Simulation summary

According to DFT (LDA), U₂Ni₂In (space group P4/mbm) has a density of states within about 0.2 eV of the Fermi level of 2.372 states/eV per atom, a spin polarisation near the Fermi level of 67.98 % and a largest spin moment on one atom of 0.883 μB.
At the DFT-PBEsol level, Nb₄C₂SiGe(112̄0) (space group P6̄m2) (8.0 Å slab) shows a density of states within about 0.2 eV of the Fermi level of 0.524 states/eV per atom.
At the DFT (r2SCAN) level, a (110) film of MgY2Ag (about 10 Å thick, with Cd for the outermost Ag) shows a density of states within about 0.2 eV of the Fermi level of 1.027 states/eV per atom.
At the DFT (r2SCAN) level, the (10-10) surface of SrPt2CuSi2 (space group P-3m1) (3.6 Å film) shows a density of states within about 0.2 eV of the Fermi level of 0.574 states/eV per atom.